{"formula": "Zr4Zn2O", "sg": "Fd-3m", "xc": "DFT (r2SCAN)", "compression modulus [GPa]": 131}